DFT results

Compound	Space group	Theory	Remark	net spin moment [μB/atom]
Pb4La4Ti7O24	Cmce	r²SCANh	-	0.00
PbSb3OSe4F	#12	HSE06+D3	-	0.00
Bi2NaSb3O11	#201	DFT (r2SCAN)	-	0.00
lanthanum praseodymium gallium hydride (LaPr4GaH4)	#164	DFT-PBEsol	4f moments left out	0.00
tantalum bismuth hydride (TaBi7H2)	#12	DFT-PBEsol	-	0.00
palladium diarsenide (PdAs2)	#15	DFT (r2SCAN)	-	0.00
scandium indium molybdenum oxide (ScInMoO6)	#30	DFT (r2SCAN)	-	0.00
VTaCu2Ag2Cs2Te8	#1	r²SCAN+rVV10	-	0.00
(NF4)(BF4)	P-43m	r²SCAN+rVV10	-	0.00
LiPo4Te3	P3121	r²SCAN+rVV10	-	0.00
Te3Se	C2/m	r²SCAN+rVV10	-	0.00
Y5In2O2	Imma	DFT (r2SCAN)	-	0.00
Bi4Co4Zr4ScNaTe2	#156	DFT (r2SCAN)	-	0.00
SrSc2Se4	P2/m	r²SCAN+rVV10	-	0.00
intermetallic Zr3RhIr2In3	#189	DFT (r2SCAN)	the magnetic order is undecided	0.03
ordered Hf1.5Zr0.5NbAl	#6	DFT (r2SCAN)	-	0.00
SnBi2PbBa4O12	#83	DFT (r2SCAN)	-	0.00
gallium vanadate (GaVO4)	#63	r²SCAN+U	-	0.00
ScGeSe3	#148	DFT (r2SCAN)	-	0.00
niobium iron antimonide (Nb4Fe5Sb4)	#215	DFT (r2SCAN)	-	0.16
ordered Ba0.5Ca0.5O2	#2	PBE0	-	0.00
lanthanum magnesium niobium nitride (LaMg2NbN4)	#121	DFT (r2SCAN)	-	0.00
CuGe2P3	#9	r²SCAN+rVV10	-	0.00
tetragonal arsenic pentoxide	-	hybrid DFT (HSE06)	-	0.00
strontium tin sulfide (SrSn2S3)	#44	r²SCAN+rVV10	-	0.00
aluminum titanate (Al2TiO5)	#9	hybrid DFT (HSE06)	-	0.00
Zn4As8O7	#143	r²SCAN+rVV10	-	0.00
niobium nitride (NbN)	#189	DFT (r2SCAN)	-	0.00
iridium ditelluride (IrTe2)	#10	DFT (LDA)	-	0.00
lanthanum platinum antimonide (LaPtSb)	#216	r²SCANh	-	0.00
intermetallic AuHgIn	#166	DFT (r2SCAN)	-	0.00
CdGaAlSiAs4	I-4	r²SCANh	-	0.00